DFT results

Sr10Fe5WMo4O30 (P-1, no. 2); r2SCAN+U; energy offset ΔE to the next same-spin valence band 0.27 eV
AuScS2 (C2/m, no. 12); HSE06 hybrid DFT; computed minimum direct energy gap 2.05 eV; computed band gap in the presence of spin-orbit coupling 1.77 eV; computed SOC-corrected minimum direct gap 1.99 eV
C30H34N8O8 (P-1); r2SCAN+rVV10; hole effective mass at 2° from [111] 8.2 m_0; effective hole mass along a direction 20 degrees from the crystallographic b axis 47 m_0
Fr4H3F (Pm-3m, no. 221); r2SCAN+rVV10; computed minimum direct energy gap 2.07 eV; computed band gap in the presence of spin-orbit coupling 2.06 eV; computed SOC-corrected minimum direct gap 2.06 eV
BaNiSi (Pnma, no. 62); r2SCAN meta-GGA; imaginary part of the interband dielectric function at 3 eV 7.8; imaginary part of the interband dielectric function at 5 eV 5.2
Cs2NaMnO4 (P21/m, no. 11); r2SCAN+U; energy above the ground-state hull 0.0 meV atom⁻¹; density 4.44 g/cc
Ba2NdWO6 (C2/m, no. 12); r2SCAN+U; effective hole mass along a direction tilted 7° from the c axis 2.2 m_0; hole effective mass along [010] 2.4 m_0; m* of holes at 7° from the normal to (100) 17 m_0
Ti2V5W5 (P3m1, no. 156); r2SCAN meta-GGA; per-atom electron population of the occupied Ti(3d) states 2.9; occupied Ti 3d band center relative to the Fermi level -1.65 eV; per-atom electron population of the occupied V(3d) states 3.9; occupied V 3d band center relative to the Fermi level -1.47 eV; per-atom electron population of the occupied W(5d) states 5.1; occupied W 5d band center relative to the Fermi level -2.21 eV
W(BO3)2 (C2/m); r2SCAN+rVV10; effective electron mass in the b direction 0.61 m_0; electron mass parallel to the a-axis 0.64 m_0; effective electron mass along c* 3.3 m_0
La5As2O10Cl (C2/m, no. 12); r2SCAN meta-GGA; conduction-band effective mass 1.10 m_0
ZrGeTeSe3 (Cmc21, no. 36); r2SCAN+rVV10; in-plane electron effective mass 0.59 m_0; electron effective mass m_n* (density of states) 1.4 m_0; effective density of states in the conduction band at 300 K 4.1e+19 per cm³; energy separation between the two lowest conduction bands 0.00 eV; hole effective mass 0.63 m_0; hole effective mass parallel to the layers 0.61 m_0
Sr5InAl5 (P-6m2, no. 187); r2SCAN meta-GGA; unscreened free-carrier plasma energy ħω_p 2.46 eV; minimum unscreened plasma energy over polarizations 2.38 eV; ħω of the lowest plasmon 11.06 eV; −ε′/ε″ (633 nm) 0.03; fraction of incident sunlight absorbed by an opaque specimen 44 %; daylight transmission at 10 nm thickness 28 %
FrRbAt2O6 (Pm, no. 6); r2SCAN meta-GGA; At–O nearest-neighbor distance 1.94 Å; Rb–O nearest-neighbor distance 3.14 Å; Fr–O nearest-neighbor distance 3.20 Å
Li2PuGeSe4 (P2/m, no. 10); r2SCAN meta-GGA; m_n* at 15° to the bc-plane normal 6.0 m_0; electron effective mass m_e* at 15° from c 11 m_0; effective electron mass in the b direction 11 m_0
CaSnVF6 (P-31c, no. 163); r2SCAN+U; relative change in magnetic moment per unit volumetric strain, (dM/M)/(dV/V) 0.01; bulk modulus B 53.1 GPa
KVOBr4 (C2, no. 5); HSE06 hybrid DFT; computed minimum direct energy gap 1.95 eV; computed band gap in the presence of spin-orbit coupling 1.86 eV
NiCu3 (I4/mmm); r2SCAN meta-GGA (remark: metallic, and in good metals electrons carry most of the heat); electronic thermal conductivity from the Wiedemann–Franz law at 300 K 310 W/m·K; bulk-to-shear modulus ratio 2.81; longitudinal speed of sound 5.34 km s⁻¹; transverse elastic wave velocity v_t 2.62 km s⁻¹; average sound velocity 2.95 km s⁻¹; T_Debye 393 K; κ_ph,min 1.2 W/m·K
NaTl3U2Te6 (C2/m, no. 12); r2SCAN+rVV10; local magnetic moment on U 2.22 Bohr magnetons
YAu2Zn (R-3m, no. 166); r2SCAN meta-GGA; N(E_F) with SOC 0.46 per eV per atom
Mg6Ir5Zn (Cmmm, no. 65); r2SCAN meta-GGA; width of the hyperbolic region 0.00 eV; mean imaginary dielectric constant ε₂ due to interband transitions at wavelengths of 800 to 2500 nm 42
Rb2F13 (P-1); r2SCAN shifted to the HSE06 gap; n(0) 1.58; electronic contribution to the dielectric constant 2.49; refractive index n (λ = 589 nm) 1.63; static electronic birefringence 0.432; birefringence at 589 nm 0.499; V-number 16
Ba2Mg(BO3)2 (R-3m, no. 166); HSE06 hybrid DFT; computed band gap 6.61 eV
SrHTe (R3m, no. 160); r2SCAN+rVV10; conduction-band effective mass 0.58 m_0
AgScCr2O8·2H2O (P-1, no. 2); r2SCAN meta-GGA; average net Bader charge per Ag atom 0.84 e; average net Bader charge per Sc atom 2.19 e; average net Bader charge per Cr atom 2.20 e; average net Bader charge per O atom -1.01 e; average net Bader charge per H atom 0.66 e
SrAg2CoF8 (P1); r2SCAN+U; ΔE_f -2.31 eV per atom
FeRuIrSi (F-43m, no. 216); r2SCAN meta-GGA; N(E_F) with SOC 0.54 per eV per atom; cohesive energy with SOC 5.87 eV per atom
Zr2TiNi2Pd2As4 (Pm, no. 6); r2SCAN meta-GGA; modulus of rigidity 63.3 GPa; elastic modulus 165 GPa; negative ratio of transverse to axial strain 0.30; density 7.85 g/cc; bulk modulus B 140 GPa; elastic anisotropy index Aᵁ 0.20
CrNpF6 (R-3, no. 148); r2SCAN+U shifted to the HSE06 gap; computed absorption edge offset above E_g 0.01 eV; energy at which direct absorption first reaches 10 per micrometre 2.60 eV; direct-transition absorption coefficient α(589 nm) 0.00 per μm; theoretical maximum power conversion efficiency of a 0.5 μm thick solar cell from direct absorption 11.1 %
CoMnGaO4 (P4122, no. 91); r2SCAN+U; hole effective mass in the ab plane 9.4 m_0; m*_h,∥c 1.1 m_0
CaRu2Ga2B (P4/mmm, no. 123); r2SCAN meta-GGA; ΔE_f -0.54 eV per atom
FeCo3 (P2/m, no. 10); r2SCAN meta-GGA; DOS(E_F) 0.75 per eV per atom
Ru3PdGa4 (Pmmm); r2SCAN meta-GGA; unscreened free-carrier plasma energy ħω_p 5.09 eV; minimum unscreened plasma energy over polarizations 4.61 eV; ħω of the lowest plasmon 19.62 eV; fraction of incident sunlight absorbed by an opaque specimen 46 %; daylight transmission at 10 nm thickness 28 %; width of the hyperbolic region 0.00 eV